DFT results

- 4H-SiC (P63mc), at 5 GPa: GFN1-xTB (tight binding) lowest optical phonon at the zone centre (negative if imaginary) 168.3 cm⁻¹
- VTe₂, nanosheet, in the MoTe₂ lattice: GGA-PBEsol lowest optical phonon at the zone centre (negative if imaginary) 89.37 cm⁻¹
- PbBi₂ZrO₆ (R32, rhombohedral): MACE-MPA-0 (machine-learned potential) lowest optical phonon at the zone centre (negative if imaginary) -253.9 cm⁻¹
- Zr2PdNi (P4/mmm): GGA-PBEsol lowest optical phonon at the zone centre (negative if imaginary) 50.98 cm⁻¹